Relaxed structures from a DFT study of interstitial O near the interface of Al2O3 on GaN(0001)

They can include metastable forms and reference structures, such as a clean host or a free molecule. Learned potentials proposed many of the starting structures, and made any amorphous part.

A periodic cell (Al104Ga150H8N150O159, charge +2, net moment 2 μB), relaxed in HSE06:
571
Lattice="11.037 11.47 0 -11.92 11.47 0 -0.3313 -0.3754 23.6772" pbc="T T T"
N -3.634 5.499 0.038
N 0.789 10.092 0.034
N -4.062 16.969 0.042
N 0.35 21.557 0.037
N 2.525 4.005 0.081
N -0.533 4.787 0.13
N -3.182 13.928 0.112
N 8.286 13.923 0.105
N 2.077 15.476 0.073
N -0.97 16.257 0.121
N 0.334 1.681 0.18
N 4.748 6.268 0.161
N -4.522 8.557 0.15
N 6.959 8.555 0.153
N -7.578 9.365 0.184
N 3.9 9.368 0.18
N -5.384 11.643 0.233
N 6.089 11.642 0.23
N -0.11 13.159 0.191
N 4.297 17.737 0.165
N 1.68 7.064 0.263
N -1.443 7.838 0.285
N -2.328 10.892 0.279
N 9.152 10.888 0.28
N 1.236 18.533 0.251
N -1.879 19.303 0.29
Ga -1.014 2.991 0.728
Ga -8.936 10.625 0.735
Ga 2.54 10.63 0.733
Ga -6.761 12.953 0.666
Ga 4.709 12.954 0.663
Ga -9.762 13.655 0.677
Ga 1.711 13.667 0.694
Ga -4.564 15.209 0.666
Ga 6.898 15.206 0.654
Ga -7.6 15.942 0.731
Ga 3.859 15.94 0.74
Ga 1.226 5.243 0.778
Ga -1.926 6.017 0.765
Ga -4.94 6.756 0.759
Ga 3.489 7.579 0.799
Ga 0.332 8.368 0.813
Ga -5.817 9.831 0.82
Ga 5.664 9.828 0.817
Ga -0.518 11.343 0.791
Ga -3.623 12.204 0.845
Ga 7.85 12.193 0.838
Ga -1.447 14.482 0.764
Ga 0.778 16.714 0.794
Ga -2.345 17.474 0.796
Ga -5.364 18.221 0.764
Ga 3.031 19.045 0.81
Ga -0.104 19.826 0.828
Ga -0.957 22.8 0.789
Ga -2.804 9.092 0.874
Ga 8.682 9.082 0.877
N 2.109 2.191 2.656
N -0.99 2.953 2.702
N 4.316 4.495 2.701
N -1.892 6.029 2.738
N -4.962 6.793 2.725
N 6.528 6.789 2.73
N 3.444 7.567 2.742
N -8.941 10.624 2.706
N 2.535 10.622 2.704
N -0.529 11.377 2.737
N 10.951 11.377 2.738
N -6.738 12.914 2.663
N 4.736 12.912 2.658
N 1.666 13.674 2.668
N -1.419 14.446 2.717
N -4.523 15.201 2.672
N 6.943 15.198 2.665
N 3.857 15.962 2.706
N 0.781 16.736 2.738
N -2.31 17.488 2.749
N 2.987 19.037 2.75
N 1.218 5.262 2.769
N 0.342 8.342 2.754
N -2.76 9.093 2.804
N 8.72 9.093 2.804
N -5.834 9.858 2.76
N 5.645 9.854 2.758
N -3.635 12.163 2.775
N 7.84 12.157 2.77
N -0.092 19.804 2.765
Ga -0.584 4.74 3.206
Ga 0.357 1.689 3.339
Ga 2.577 3.948 3.3
Ga -3.67 5.497 3.333
Ga 4.767 6.277 3.349
Ga 1.68 7.087 3.335
Ga -8.484 12.399 3.336
Ga 2.983 12.409 3.333
Ga 8.259 13.947 3.343
Ga -6.271 14.683 3.322
Ga 5.182 14.685 3.318
Ga 4.305 17.745 3.344
Ga -1.426 7.816 3.369
Ga -4.53 8.572 3.394
Ga 6.956 8.569 3.397
Ga -7.613 9.356 3.364
Ga 3.869 9.366 3.361
Ga 0.791 10.124 3.395
Ga -2.303 10.889 3.389
Ga 9.176 10.882 3.388
Ga -5.413 11.657 3.361
Ga 6.056 11.655 3.353
Ga -0.091 13.173 3.351
Ga -3.191 13.956 3.362
Ga 2.098 15.449 3.352
Ga -0.981 16.223 3.38
Ga -4.078 16.971 3.353
Ga 1.225 18.515 3.386
Ga -1.864 19.274 3.383
Ga 0.353 21.58 3.394
O -0.617 4.725 5.221
N 0.351 1.713 5.313
N 2.545 3.967 5.278
N -3.649 5.506 5.293
N 4.754 6.289 5.313
N 1.658 7.054 5.302
N -1.405 7.79 5.334
N -4.51 8.583 5.341
N 6.966 8.588 5.342
N -7.612 9.357 5.318
N 3.861 9.354 5.317
N 0.781 10.096 5.346
N -2.292 10.875 5.34
N 9.187 10.888 5.341
N -5.401 11.651 5.314
N 6.068 11.652 5.305
N -8.499 12.412 5.305
N 2.976 12.403 5.297
N -0.095 13.16 5.311
N -3.176 13.936 5.319
N 8.281 13.943 5.307
N -6.276 14.693 5.289
N 5.189 14.692 5.284
N 2.091 15.452 5.313
N -0.979 16.219 5.335
N -4.071 16.988 5.308
N 4.304 17.758 5.301
N 1.217 18.514 5.336
N -1.858 19.28 5.335
N 0.343 21.582 5.342
Ga 1.218 5.255 5.636
Ga 4.334 4.5 5.921
Ga -4.98 6.801 5.938
Ga 6.539 6.796 5.949
Ga 3.446 7.572 5.949
Ga 5.636 9.868 5.947
Ga 7.831 12.133 5.949
Ga -6.728 12.916 5.946
Ga 4.734 12.915 5.941
Ga -4.501 15.208 5.941
Ga 6.936 15.2 5.945
Ga 3.859 15.969 5.918
Ga 2.98 19.039 5.945
Ga -0.085 -0.094 5.992
Ga 2.112 2.197 5.982
Ga -1.017 2.864 5.981
Ga -1.964 6.081 5.966
Ga 0.347 8.325 5.993
Ga -2.739 9.1 5.97
Ga 8.748 9.09 5.968
Ga -5.846 9.87 5.953
Ga -8.931 10.626 5.969
Ga 2.543 10.632 5.971
Ga -0.531 11.39 5.985
Ga -3.629 12.152 5.956
Ga 1.658 13.672 5.968
Ga -1.408 14.434 5.972
Ga 0.779 16.732 5.982
Ga -2.306 17.495 5.961
Ga -0.099 19.791 5.983
N 0.717 5.118 7.521
N 2.109 2.214 7.95
N -1.019 2.899 7.917
N -4.082 3.736 7.893
N -1.958 6.035 7.894
N -4.972 6.825 7.88
N 6.559 6.818 7.894
N -8.063 7.578 7.894
N 3.487 7.621 7.902
N -2.704 9.081 7.919
N -5.844 9.88 7.9
N 5.656 9.892 7.894
N -8.943 10.625 7.919
N 2.536 10.63 7.923
N -11.984 11.389 7.948
N -0.517 11.38 7.942
N -3.62 12.136 7.909
N 7.842 12.119 7.9
N -6.738 12.921 7.897
N 4.731 12.917 7.888
N 1.656 13.672 7.929
N -1.387 14.423 7.933
N -4.462 15.21 7.89
N -7.523 15.973 7.868
N 3.863 15.983 7.862
N -2.302 17.496 7.912
N -0.093 19.79 7.937
N -3.144 20.565 7.918
N 0.361 8.305 7.953
N 0.776 16.734 7.954
N 1.669 5.387 8.298
Ga -6.737 6.302 8.488
Ga 4.804 6.31 8.507
Ga -4.502 8.618 8.512
Ga 6.995 8.622 8.515
Ga -7.611 9.358 8.538
Ga 3.91 9.415 8.544
Ga -3.156 13.916 8.537
Ga 8.232 13.878 8.544
Ga -6.204 14.687 8.504
Ga 5.169 14.702 8.501
Ga 2.122 15.451 8.541
Ga -0.884 4.66 8.629
Ga -3.725 5.535 8.562
Ga -1.412 7.79 8.603
Ga -10.684 10.081 8.617
Ga 0.785 10.119 8.618
Ga -2.282 10.879 8.577
Ga 9.202 10.877 8.576
Ga -5.397 11.665 8.551
Ga 6.067 11.673 8.553
Ga -8.479 12.369 8.593
Ga 2.978 12.411 8.582
Ga -0.087 13.146 8.629
Ga -1.01 16.22 8.577
Ga -4.056 17.001 8.559
Ga 1.23 18.528 8.574
Ga -1.847 19.259 8.584
Ga 0.357 1.668 8.654
Ga 2.826 3.819 8.689
Ga 1.798 7.319 8.726
N -6.694 6.319 10.408
N 4.796 6.326 10.428
N -4.482 8.664 10.441
N 7.001 8.676 10.446
N -6.263 14.729 10.425
N 5.19 14.728 10.422
N -2.733 2.463 10.469
N -0.598 4.742 10.524
N -3.664 5.534 10.514
N -1.395 7.749 10.546
N -7.619 9.375 10.477
N 3.869 9.389 10.482
N -2.251 10.881 10.52
N 9.229 10.894 10.521
N -5.422 11.716 10.495
N 6.056 11.727 10.497
N -8.511 12.395 10.544
N 2.961 12.402 10.534
N -3.164 13.922 10.472
N 2.16 15.449 10.5
N -4.094 17.005 10.519
N -1.842 19.227 10.537
N 0.36 1.647 10.638
N 2.655 3.956 10.589
N 1.726 7.074 10.639
N -10.667 10.022 10.58
N 0.809 10.023 10.578
N -0.089 13.107 10.624
N -1.039 16.216 10.55
N 1.26 18.502 10.556
Ga 1.248 5.224 10.987
Ga 0.785 16.69 11.007
Ga -4.093 3.72 11.053
Ga -4.971 6.875 11.075
Ga 6.539 6.881 11.08
Ga -7.986 7.587 11.085
Ga 3.54 7.612 11.134
Ga -2.704 9.112 11.098
Ga -5.841 9.922 11.059
Ga 5.651 9.934 11.074
Ga -1.435 14.403 11.147
Ga -4.502 15.189 11.059
Ga -7.482 16.034 11.125
Ga 3.933 16.027 11.073
Ga -3.133 20.583 11.095
Ga -1.003 2.917 11.166
Ga -8.93 10.608 11.219
Ga 2.547 10.625 11.213
Ga -3.629 12.143 11.167
Ga 7.847 12.143 11.172
Ga -6.751 12.993 11.164
Ga 4.711 12.995 11.164
Ga 1.687 13.69 11.208
Ga -1.952 6.032 11.292
Ga 0.333 8.265 11.306
Ga -11.98 11.267 11.305
Ga -0.506 11.279 11.301
Ga -9.777 13.662 11.267
Ga -2.373 17.495 11.278
Ga -0.096 19.707 11.258
H -3.588 12.094 12.706
H 7.896 12.119 12.71
O 1.057 5.04 12.811
O -4.874 7.39 12.832
O 6.609 7.408 12.838
O 0.654 16.509 12.836
O -7.579 7.508 12.88
O 3.917 7.522 12.917
O -2.388 8.959 12.919
O -6.134 9.989 12.872
O 5.342 10.009 12.883
O -7.108 13.428 12.917
O 4.367 13.401 12.932
O -4.592 14.837 12.876
O 6.871 14.846 12.868
O 4.321 16.243 12.917
O -2.824 20.445 12.921
O 1.402 13.938 13.044
O -7.112 16.265 12.951
O 1.823 2.467 13.083
O -1.099 3.018 13.078
O -2.435 6.133 13.135
O -0.236 10.705 13.09
O -8.908 10.849 13.101
O 2.562 10.833 13.093
O -1.52 14.477 13.079
O -2.874 17.613 13.133
O -0.672 22.196 13.098
O 0.226 7.859 13.185
O -0.204 19.331 13.165
Al -3.322 7.678 13.675
Al 5.155 14.771 13.747
Al -3.752 19.156 13.674
Al 0.486 3.611 13.806
Al -6.167 8.377 13.808
Al 5.327 8.403 13.827
Al -6.31 14.771 13.758
Al 0.069 15.07 13.793
Al -2.776 2.906 13.899
Al 4.058 6.084 13.942
Al 0.84 6.377 13.944
Al -7.296 10.878 13.937
Al 4.167 10.903 13.945
Al -3.189 14.374 13.89
Al 3.594 17.544 13.914
Al 0.398 17.853 13.945
Al -0.904 9.213 14.086
Al -1.333 20.689 14.074
Al 1.135 11.14 14.315
Al -10.34 11.155 14.326
Al 2.392 13.87 14.537
Al -9.111 13.889 14.581
O 2.44 6.188 14.747
O -3.268 12.801 14.748
O 8.214 12.8 14.749
O -0.287 5.228 14.822
O -0.728 16.703 14.827
O 1.996 17.672 14.754
Al -2.14 5.739 14.927
O -4.502 8.621 14.851
O 6.982 8.632 14.859
Al -2.58 17.21 14.918
O -7.209 9.417 14.974
O 4.268 9.433 14.981
O -6.401 11.953 15.001
O 5.091 11.951 15.012
O 3.684 15.048 14.999
O -7.806 15.059 15.008
O -6.382 6.862 15.051
O 5.099 6.879 15.082
O -1.841 7.623 15.103
O -2.277 19.099 15.102
O 0.414 0.797 15.188
O -2.501 4.022 15.187
O 0.705 9.627 15.237
O -2.034 10.251 15.217
O 9.452 10.254 15.217
O -8.899 12.231 15.242
O 2.602 12.211 15.213
O -0.024 12.254 15.178
O 6.229 14.448 15.214
O -5.266 14.45 15.23
O -2.948 15.494 15.182
O 0.269 21.106 15.237
O 1.327 3.169 15.383
Al -1.776 11.978 15.372
Al 9.702 11.98 15.379
O 0.912 14.615 15.358
Al -4.902 12.642 15.585
Al 6.585 12.642 15.592
O -3.945 5.945 15.665
O -4.387 17.419 15.667
Al -3.512 9.64 15.941
Al 7.976 9.647 15.946
Al -4.973 7.324 16.125
Al 6.519 7.334 16.14
Al -4.017 4.223 16.293
Al -4.456 15.698 16.292
Al 2.433 6.491 16.5
O -4.228 11.093 16.545
Al -7.427 12.312 16.499
Al 4.062 12.312 16.501
Al 1.984 17.966 16.503
Al -0.148 5.062 16.628
O 7.264 11.1 16.557
Al 0.181 13.451 16.639
Al -0.596 16.544 16.632
Al 0.611 1.98 16.656
Al -7.404 9.159 16.663
Al 4.077 9.162 16.667
Al -7.571 15.428 16.738
Al 3.899 15.427 16.728
O -1.159 1.453 16.849
O -8.889 8.221 16.838
O 2.593 8.217 16.836
O -1.593 12.927 16.835
O 0.754 6.503 16.866
Al 0.975 9.083 16.887
O 0.306 17.984 16.875
Al 0.533 20.56 16.889
O -1.737 5.821 16.958
Al -1.866 7.603 17.029
O -2.185 17.297 16.96
Al -2.298 19.079 17.024
O -3.51 8.277 17.083
O 7.976 8.281 17.086
O -5.778 12.902 17.197
O 5.709 12.91 17.202
O -6.151 8.051 17.349
O -8.111 13.837 17.29
O 3.37 13.833 17.282
O 3.229 5.214 17.417
O 5.334 8.065 17.362
O -0.713 8.891 17.437
O -5.998 15.991 17.376
O 5.476 15.986 17.366
O 2.784 16.683 17.409
O -1.154 20.372 17.438
O -0.014 3.565 17.529
O -7.504 10.754 17.458
O 3.975 10.757 17.464
O -0.442 15.036 17.51
O -2.976 3.825 17.777
O -3.415 15.295 17.773
Al -1.928 2.461 18.04
Al -2.368 13.93 18.025
Al -4.779 11.831 18.068
Al 6.702 11.836 18.076
O -10.42 12.877 18.14
O 1.065 12.873 18.125
O 1.544 9.848 18.471
O -9.93 9.853 18.474
Al -2.419 5.356 18.702
O -3.429 12.65 18.746
Al -2.86 16.83 18.699
O 8.046 12.656 18.764
O -1.788 7.203 19
Al -8.633 13.792 18.976
Al 2.838 13.79 18.965
O -2.224 18.69 19
Al -6.413 7.681 19.065
Al 5.064 7.685 19.073
Al -1.203 9.321 19.111
Al -1.65 20.778 19.117
O -5.574 10.793 19.245
Al -10.394 11.446 19.211
Al 1.088 11.449 19.203
Al -6.033 16.113 19.203
Al 5.44 16.108 19.193
O 5.903 10.797 19.251
O -0.635 11.032 19.304
O -1.078 22.494 19.313
Al 0.303 3.465 19.395
O 2.128 3.681 19.37
Al 2.921 5.325 19.375
O -6.837 6.014 19.418
O 4.641 6.018 19.428
O -7.739 8.815 19.424
O 3.735 8.817 19.432
O -2.796 10.12 19.369
O 8.68 10.122 19.374
Al -7.392 10.652 19.355
Al 4.085 10.656 19.359
Al -0.139 14.943 19.383
O 1.685 15.151 19.356
Al 2.481 16.792 19.373
O -0.928 2.199 19.513
O -0.784 4.952 19.482
O 1.659 6.645 19.454
O -1.369 13.674 19.499
O -1.219 16.432 19.455
O 1.224 18.116 19.453
O -8.531 12.073 19.604
O 2.942 12.073 19.6
Al 1.494 19.918 19.65
O -3.953 5.2 19.706
Al 1.931 8.448 19.651
Al -2.065 11.978 19.679
Al 9.413 11.97 19.684
O -7.122 14.75 19.675
O 4.352 14.748 19.668
O -4.388 16.677 19.707
Al -0.207 6.667 19.82
Al -0.644 18.138 19.818
O -4.991 8.102 19.943
O 6.488 8.103 19.948
Al -4.369 9.691 19.868
Al 7.106 9.693 19.873
O 0.099 8.504 20.081
O -0.335 19.975 20.084
O -10.344 11.187 21.139
O 1.131 11.187 21.134
O 0.53 3.62 21.325
O 3.038 5.143 21.306
O -7.505 10.621 21.322
O 3.969 10.626 21.323
O -5.192 13.567 21.349
O 6.278 13.571 21.346
O 0.086 15.093 21.31
O 2.596 16.608 21.3
O -2.607 12.104 21.411
O 8.87 12.101 21.416
O 2.027 8.649 21.471
O -9.446 8.65 21.469
Al -6.684 14.415 21.549
Al 4.782 14.417 21.544
O -6.118 16.244 21.532
O 5.353 16.244 21.533
O -2.527 3.859 21.594
Al -3.89 5.13 21.638
O -0.701 6.326 21.567
O -4.241 9.757 21.638
O 7.234 9.76 21.643
O -8.519 13.755 21.555
O 2.955 13.755 21.55
O -2.964 15.329 21.587
Al -4.321 16.602 21.647
O -1.144 17.789 21.558
O -3.467 6.919 21.728
O -6.655 7.643 21.746
O 4.823 7.647 21.747
O -1.455 9.267 21.747
Al -8.757 11.923 21.666
Al 2.714 11.928 21.669
O -3.906 18.391 21.731
O -1.895 20.732 21.748
Al 0.468 9.596 21.76
Al 0.03 21.06 21.761
Al 2.234 3.644 21.853
Al -0.881 4.525 21.9
Al -4.856 8.07 21.885
Al 6.626 8.07 21.889
Al -3.579 13.608 21.9
Al 7.891 13.603 21.89
Al 1.786 15.114 21.856
Al -1.318 15.991 21.911
Al 4.477 5.9 21.971
Al -7.821 9.004 22.003
Al 3.655 9.007 21.997
Al 4.027 17.368 21.977
Al -1.861 7.534 22.132
Al -2.72 10.481 22.135
Al 8.761 10.474 22.135
Al -2.297 18.995 22.141
H -0.017 1.275 22.839
H -0.464 12.764 22.849
H 1.344 6.712 22.921
H -5.679 11.237 22.891
H 5.793 11.233 22.888
H 0.899 18.185 22.91
N -8.828 11.979 23.648
N 2.643 11.983 23.649
N -6.66 14.334 23.652
N 4.807 14.335 23.65
